{"formula": "WTaC2", "sg": "P4/mmm", "xc": "PBE", "density of states within about 0.2 eV of the Fermi energy [states/eV per atom]": 0.409, "avg. Fermi velocity v_F [10⁵ m/s]": 8.151, "Voigt–Reuss–Hill shear modulus [GPa]": 203.6, "Young's modulus (Voigt–Reuss–Hill average) [GPa]": 510.4, "C11 [GPa]": 605.2, "C12 [GPa]": 322.7}
{"formula": "Sn5C4Ge", "sg": "R3m", "xc": "r2SCAN+SOC", "density of states within about 0.2 eV of the Fermi energy [states/eV per atom]": 0.136}
{"formula": "WHfS2Te2", "sg": "P-6m2", "case": "on the lattice of WReS2Te2", "xc": "r2SCAN+rVV10", "density of states within about 0.2 eV of the Fermi energy [states/eV per atom]": 0.437}
{"formula": "PtCo2NiB4", "sg": "Pm", "case": "-1.5% (100) biaxial strain", "xc": "PBEsol", "density of states within about 0.2 eV of the Fermi energy [states/eV per atom]": 0.525, "strain energy per atom [meV per atom]": 4.789, "mean in-plane stress (negative in compression) [GPa]": -6.075}